Simulation summary

Task: estimate the HSE06 result for the (10-1) surface of LiBrO4·H2O (space group C2/c) (ending in O over BrO2H, from the bulk band edges).
Answer: conduction band minimum below the vacuum level 4.23 eV

Task: estimate the r²SCAN result for a tetragonal Ag₂BeSnS₄(100) slab (space group No. 82) (S-terminated, with S beneath, from the bulk band edges).
Answer: conduction band minimum below the vacuum level 5.36 eV